Calculated properties

| formula | symmetry | case | method | result | observed |
|---|---|---|---|---|---|
| GdMn2Si2 | I4/mmm | - | r2SCAN meta-GGA | computed band-gap energy 0.00 eV | - |
| Li2TlNbO4 | I-42m | - | HSE06 hybrid DFT | crystallographic density D_x 5.436 g/cc; average nearest-neighbour interatomic distance 2.023 Å; unit cell dimension a 5.497 Å; c-axis length 7.585 Å; Li-site bond length averaged over the 4 nearest neighbours 2.147 Å | - |
| Ca1 O8 S2 Sr1 | No. 148 | - | GGA-PBEsol | Debye temperature from elastic wave velocities 394.0 K | - |
| Hf3 N4 Nb1 | No. 15 | - | PET-OMat-S (machine-learned potential) | E_f -1.63 eV/atom | - |
| Rh2 Si2 U1 | No. 69 | (110) in-plane biaxial strain of +2.25%, no out-of-plane cell relaxation | PBEsol+SOC | electronic density of states near the Fermi level (within about 0.4 eV) 1.362 states/eV per atom; largest on-site spin moment 1.456 μB; maximum absolute local orbital moment 2.292 μB | unstrained Rh2 Si2 U1 (ThCr2Si2 type, I4/mmm): ordered moment = 2 μB (for U) |
| aluminium telluride | No. 109 | - | M06-SX | computed band-gap energy 2.43 eV | Al2Te3 (phase not stated): band gap = 2.5 eV |
| Co3 Mo1 | No. 166 | using the TaCo3 cell parameters | GGA-PBEsol | total magnetic moment per atom 0.20 Bohr magnetons per atom | - |
| Hf1 Se10 Sn4 | No. 164 | - | rev-vdW-DF2 | harmonic mean of the directional hole effective masses 0.588 m_0 | - |
| Sr2TaNO3 | Immm | - | N12 | computed band-gap energy 0.72 eV | - |
| Ag9 Fe1 Zn2 | No. 123 | - | PET-OMat-S (machine-learned potential) | stiffness matrix element C44 37.93 GPa; VRH Poisson's ratio 0.387; polycrystalline longitudinal sound velocity 3.569 km/s; aggregate shear-wave velocity V_S 1.533 km/s; Debye temperature from elastic wave velocities 200.8 K | - |
| YVSe4 | I41/a | - | PET-OMAD-S (machine-learned potential) | stiffness matrix element C11 89.48 GPa; stiffness matrix element C12 55.96 GPa; stiffness matrix element C13 49.86 GPa; stiffness matrix element C33 85.76 GPa; stiffness matrix element C44 10.40 GPa | - |
| Ag1 Al2 La1 Pt2 | No. 164 | - | HSE06 hybrid DFT | lowest zone-centre optic mode frequency (negative when imaginary) 78.22 cm^-1 | - |